BeGeAs₂ in Pca2₁, (1 0 0)-oriented surface
functional: DFT (r2SCAN)
surface energy: 1.0 J m⁻²

Si2ON2 in Aea2
functional: DFT (r2SCAN)
magnetization M: 0.0 μ_B/atom

Sb₃AsI₁₂Br₈Cl₂₄ in P1̄
functional: rev-vdW-DF2
magnetization M: 0.0 μ_B/atom

LaLuTeO₆ in P2₁2₁2₁
functional: DFT (r2SCAN)
magnetization M: 0.0 μ_B/atom

La17GdCu6O36 in Cm
functional: r²SCAN+U
incompressibility: 128 GPa

Y₂Th₄SnSe₁₂ in P1̄
functional: r²SCAN+rVV10
elastic shear modulus: 35 GPa
E-modulus: 90 GPa

Rh₂FeAl in Fm3̄m
functional: DFT (r2SCAN)
magnetization M: 1.1 μ_B/atom

lithium niobate-type magnesium titanium trioxide, Sb-for-Ti substitution (SbTi)
functional: the study of a defect in HSE06 (with r²SCAN's lattice and size correction)
Sb donor level below the conduction band minimum (HSE06): 0.94 eV
acceptor transition level of the defect above the valence band maximum (HSE06): 4.35 eV
deepest defect level from the nearest band edge (HSE06): 0.94 eV

LiZnTi4O8 in F-43m
functional: DFT (r2SCAN)
incompressibility: 157 GPa

β-Ga2O3 in C2/m
functional: HSE06 (on a learned potential's structures, which DFT didn't relax again where its forces were small, with any size correction from that potential's own relaxations, and in HSE06's lattice)
HSE06 migration barrier of interstitial Cu along the lowest-energy path: 0.18 eV

Ag₁₂Mo₄O₁₇ in R3̄m
functional: r²SCAN+U
magnetization M: 0.0 μ_B/atom

Ni₇Cu₆AlGe₂ in Pmmm, (0 0 1)-oriented surface
functional: DFT (r2SCAN)
remark: on the NiGe side of (001), next to Ni
ΔE‡_diss from H₂O(g) (r²SCAN): 0.24 eV
DFT-r2SCAN reaction barrier for H₂O dissociation from the adsorbed molecular precursor: 0.73 eV
ETS for H₂O dissociation in r2SCAN: 0.24 eV
DFT-r2SCAN energy of side-by-side H₂O dissociation products: -1.06 eV